one F atom replacing one O atom in a-InGaZnO4 cooled at a rate of 3 K ps⁻¹, O site, original bond lengths Ga–O 1.85 Å, Zn–O 1.97 and 2.14 Å, In–O 2.21 Å by DFT-HSE06 (remark: a learned potential made the glass; not checked against measurements; one site in one model) → ΔE_rxn of O vacancy filling (½F2 reference, charge 0 → +1, EF = EC, negative when favored) -4.51 eV, ΔE_rxn of O vacancy filling (½F2 reference, charge +2 → +1, EF = EC, negative when favored) -4.66 eV